a near-interfacial Si DB (back bonds to 2 O and 1 Si) in the SiO2/Si0.75Ge0.25(110) structure with Si0.75Ge0.25 constrained in-plane to the Si lattice (1.4 Å into the amorphous SiO2 from interface 1, total charge 0, reaction: Si-F + H2O → Si-OH + HF) was studied in r²SCAN (remark: one path at one site in one model; an end point may not be fully relaxed; the reactants have a lower arrangement; not checked against measurements), where its energy of the initial state with respect to a lone neutral passivated site and a free H2O molecule equals 0.55 eV.